Q: What does r2SCAN give for monoclinic intermetallic Rh7In3 (C2/m, no. 12)?
A: The lattice constant a is 14.21 Å, the lattice constant b is 4.051 Å, the lattice constant c is 5.544 Å, the density is 11.46 g/cm³, the mean distance to the nearest neighbour is 2.702 Å and the β of the conventional cell is 104.9 °.

Q: What does LDA give for a neutral Li vacancy in Li2TiF6 (P-31m) (27-atom cell)?
A: The calculated widest gap near the Fermi level is 4.620 eV and the calculated gap between filled and empty levels is 0.000 eV.

Task: estimate the PBEsol result for a hexagonal Al3As2Sb(10-10) slab (P63mc, no. 186) (3.6 Å thin film).
Answer: surface energy 0.56 J/m2

Task: estimate the r2SCAN result for the (001) facet of tetragonal Co2Ge (cobalt germanide) (P4/nmm, no. 129) (17.5 Å thin film).
Answer: density of states within about 0.2 eV of the Fermi level 0.723 states/eV per atom, spin polarisation near the Fermi level -38.44 % and largest spin moment on one atom 1.641 μB

Task: estimate the r2SCAN+D3(BJ)-ATM result for Ti replacing Cu in wurtzite-stannite Cu2ZnGeS4 (1 out of 8) (remark: doubtful: the cells may differ in a second way, such as a distortion that only some of them made, so their differences needn't come from the stated change).
Answer: net spin moment of the cell 1 μB and largest spin moment on one atom 0.699 μB

Task: estimate the r2SCAN0 result for N replacing O in monoclinic CaOF (C2/m, no. 12) (25% N substitution).
Answer: calculated widest gap near the Fermi level 3.614 eV, calculated gap between filled and empty levels 3.614 eV, net spin moment of the cell 1 μB and largest spin moment on one atom 0.496 μB

Task: estimate the PBEsol result for Mg6SSe5 (C2/m).
Answer: bulk modulus 67 GPa

Q: What does PBEsol give for the (11-20) surface of Ca2Cu2AsSb (P-6m2) (4.3 Å film)?
A: The electron affinity is 3.15 eV.